Calculated properties

With MACE-MPA-0+D3(BJ) (machine-learned potential), we obtain for GaAl6Sb7 (R3m) a min. optical phonon freq. at Γ (imag. as negative) of 27.43 cm^-1.
With PET-OMat-S (machine-learned potential), we obtain for K4SnP2 (R-3m) a min. optical phonon freq. at Γ (imag. as negative) of -143.9 cm^-1.
With Stillinger-Weber (force field), we obtain for HgZnSe2 (P3m1) a min. optical phonon freq. at Γ (imag. as negative) of 14.83 cm^-1.
Calculations on HfZrNbN3 (I4mm) with SevenNet-l3i5 (machine-learned potential) yield a min. optical phonon freq. at Γ (imag. as negative) of 102.2 cm^-1.
Calculations on PbSi5N8 (R-3m) (+4.5% (0001) biaxial strain, out-of-plane dimension fixed) with DFT-r2SCAN yield a min. optical phonon freq. at Γ (imag. as negative) of 115.9 cm^-1.
Calculations on WMo (Cmme) (at 12 gigapascals) with EAM (force field) yield a min. optical phonon freq. at Γ (imag. as negative) of 103.8 cm^-1.
Calculations on Sr2ScTaO6 (C2/m) with DFT-PBE yield a min. optical phonon freq. at Γ (imag. as negative) of 61.22 cm^-1, an average electronic part of the relative permittivity of 4.680 and a directionally averaged long-wavelength refractive index of 2.163.
Calculations on B2 TiRu (Pm-3m) (-2.4% uniaxial strain along [110]) with DFT-PBE yield a min. optical phonon freq. at Γ (imag. as negative) of 214.9 cm^-1.
Calculations on ThTc2Si2 (I4/mmm) (-1.6% (001) biaxial strain) with SevenNet-l3i5 (machine-learned potential) yield a min. optical phonon freq. at Γ (imag. as negative) of 59.67 cm^-1.
Calculations on C40 CrSi2 (P6222) (+3% uniaxial strain along [0001]) with DFT-PBE yield a min. optical phonon freq. at Γ (imag. as negative) of 199.3 cm^-1.
Calculations on a two-dimensional structure of GaSe with DFT-PBEsol yield a min. optical phonon freq. at Γ (imag. as negative) of 54.20 cm^-1.
Calculations on PbGe2SiTe5 (Cm) with MACE-MPA-0 (machine-learned potential) yield a min. optical phonon freq. at Γ (imag. as negative) of -192.8 cm^-1.